{"compound": "monoclinic AuBa5P", "space_group": "P2_1/m", "method": "r2SCAN+rVV10", "elastic stiffness C11 [GPa]": 21.5, "elastic stiffness C12 [GPa]": 4.7, "elastic stiffness C13 [GPa]": 8.9, "elastic stiffness C22 [GPa]": 34.0, "elastic stiffness C23 [GPa]": 9.1, "elastic stiffness C33 [GPa]": 20.9}
{"compound": "monoclinic Pt8PdRu2", "space_group": "C2/m", "method": "r2SCAN", "elastic stiffness C44 [GPa]": 116, "elastic stiffness C55 [GPa]": 77.0, "elastic stiffness C66 [GPa]": 115, "elastic stiffness C15 [GPa]": -13.4, "elastic stiffness C25 [GPa]": -0.2, "elastic stiffness C35 [GPa]": 8.0}
{"compound": "monoclinic CaCuGeO4·H2O", "space_group": "P2_1/c", "method": "r2SCAN", "elastic stiffness C11 [GPa]": 129, "elastic stiffness C12 [GPa]": 51.9, "elastic stiffness C13 [GPa]": 54.3, "elastic stiffness C22 [GPa]": 132, "elastic stiffness C23 [GPa]": 62.0, "elastic stiffness C33 [GPa]": 176}
{"compound": "Ti5TaC5", "space_group": "C2/m", "method": "r2SCAN", "elastic stiffness C44 [GPa]": 155, "elastic stiffness C55 [GPa]": 174, "elastic stiffness C66 [GPa]": 159, "elastic stiffness C15 [GPa]": -9.5, "elastic stiffness C25 [GPa]": 3.0, "elastic stiffness C35 [GPa]": 6.9}
{"compound": "Cr(C3H6O)2(SCN)2", "space_group": "P-1", "method": "r2SCAN+rVV10", "elastic stiffness C45 [GPa]": -0.9, "elastic stiffness C46 [GPa]": -1.1, "elastic stiffness C56 [GPa]": 0.1}
{"compound": "triclinic Ca2Li2Si5O13", "space_group": "P-1", "method": "r2SCAN", "elastic stiffness C45 [GPa]": 0.5, "elastic stiffness C46 [GPa]": 1.6, "elastic stiffness C56 [GPa]": 3.1}
{"compound": "tetragonal Pd4Nb5Si4", "space_group": "I4/m", "method": "r2SCAN", "elastic stiffness C11 [GPa]": 310, "elastic stiffness C12 [GPa]": 112, "elastic stiffness C13 [GPa]": 169, "elastic stiffness C33 [GPa]": 281, "elastic stiffness C44 [GPa]": 116, "elastic stiffness C66 [GPa]": 83.6}
{"compound": "triclinic ordered Ge0.4375Si0.5625", "space_group": "P1", "method": "r2SCAN", "elastic stiffness C24 [GPa]": 0.0, "elastic stiffness C25 [GPa]": 0.0, "elastic stiffness C26 [GPa]": 0.0, "elastic stiffness C34 [GPa]": 0.0, "elastic stiffness C35 [GPa]": 0.0, "elastic stiffness C36 [GPa]": -0.1}